FeCo2(0001) surface (#164), thickness t = 12.1 Å | PBE | magnetic moment per atom: 1.9 Bohr magnetons per atom
Li3Al2 (#166), Sn atom occupying an Al lattice site, +1% (0001) biaxial strain ({111} of the parent cubic lattice), 1 out of 14 replaced | r²SCAN+rVV10 | D(E) averaged from about 0.4 eV below to about 0.4 eV above E_F: 0.163 states/eV per atom
Li4BaP2 (#141) | vdW-DF-cx | average electron effective mass: 0.62 m_0
α-quartz GeO2 (P3221), (0001) surface, 7.7 Å film | PET-OMAD-S (machine-learned potential) | surface energy per unit area: 0.9 J/m²
Sn3N4 (#159) | PBEsol | unit-cell parameter a: 9.106 Å | cell length c: 6.590 Å
CsK4(0 1 0) surface (#12), thickness t = 11.0 Å | LDA | E_vac − E_F: 2.4 eV
MgZn4O5 (Imm2) | PBEsol | calculated largest spacing between adjacent energy levels near the Fermi level: 1.028 eV | calculated energy of the lowest unoccupied state relative to the highest occupied state: 1.028 eV [lab value: Zn0.8Mg0.2O (alloy, wurtzite, P63mc): optical gap = 3.75 eV (film, 300 K, nominal composition, Mg fraction 0.1725 by EDX, Tauc plot of absorption)]
Al3BN4 (#111), neutral H interstitial, 32-atom simulation cell, +2.4% equibiaxial strain parallel to (001) | PBEsol | maximum host-atom displacement Δr_max: 0.693 Å
Pb5Se4Te (#166) | PBEsol (remark: without LO-TO splitting) | highest optical phonon frequency at Γ: 145 cm-1
bcc Fe, Mo substitutional, 1/32 substitution | PBEsol (remark: doubtful) | D(E) averaged from about 0.4 eV below to about 0.4 eV above E_F: 0.866 states/eV per atom | spin polarisation in the vicinity of the Fermi level: 27.43 % | total spin moment per cell: 65.53 μ_B | maximum atom-resolved spin moment: 2.328 μ_B
Pt3NiAl6(11-20) surface (#156), thickness t = 6.2 Å | PBEsol (remark: doubtful) | D(E) averaged from about 0.2 eV below to about 0.2 eV above E_F: 0.452 states/eV per atom
HgIn2S4 (#227) | PET-OMAD-S (machine-learned potential) | enthalpy of formation: -0.5 eV/atom
Hf2ZrS6 (#12) | TPSS | direction-averaged hole mass m_h (harmonic mean): 0.640 m_0
CoPtSi2 (#26) | LDA | D(E) averaged from about 0.2 eV below to about 0.2 eV above E_F: 0.234 states/eV per atom
AlIn3 (#139) | PBEsol (remark: doubtful: the cell and its end members may not have kept one structure) | mixing enthalpy (reference states: In and Al, both in space group I4/mmm): 107.5 meV per atom
Hf2TiS6 (#12), 2D sheet, 1 ML | PET-OMAD-S (machine-learned potential) (remark: doubtful: it includes the strain energy of another functional's geometry) | enthalpy of formation: -1.5 eV/atom
Sc2VN3 (P-3m1), (10-10) surface, 13.3 Å film | PBE | surface energy per unit area: 2.3 J/m²
ScInAl2N4 (#6) | PBEsol | calculated density: 4.510 g/cm³ | mean nearest-neighbour distance: 1.944 Å | unit-cell parameter a: 5.137 Å | b: 3.292 Å | cell length c: 5.874 Å | conventional unit cell angle β: 90.20 deg
Sc2In, (10-10) film, about 9 Å thick, with Hf for the outermost Sc | revPBE | E_vac − E_F: 3.8 eV
RhAl3 (Pm-3m), (111) surface, 13.3 Å film | MACE-MPA-0 (machine-learned potential) | surface energy per unit area: 0.8 J/m²
InGaO3 (#148) | PBE | calculated direct band gap: 1.643 eV [lab value: InGaO3 (β-Ga2O3 type, C2/m): band gap = 3.3 eV (approximate)]
CsRbSb2O6 (Fm-3m) | PBEsol | calculated density: 6.775 g/cm³ | mean nearest-neighbour distance: 2.214 Å | unit-cell parameter a: 8.178 Å | mean nearest-neighbour (NN) distance of cesium for a coordination number of 12: 2.891 Å | mean nearest-neighbour (NN) distance of rubidium for a coordination number of 12: 2.891 Å
InB2N3 (#167), 2D sheet, 2 ML | HSE06@PBE | electron affinity: 2.6 eV
MgZn2S3 (#9) | HSE06@PBE | calculated band gap: 3.9 eV